First-principles data

Calculations on Al$_2$AgNa$_3$B$_2$S$_8$ (C2) with HSE06 (remark: doubtful: it includes the strain energy of another functional's geometry) yield a mixing energy relative to Ag$_2$AlBS$_4$ and Na$_2$AlBS$_4$ in the I$\bar{4}$ structure of -1.297 meV atom⁻¹.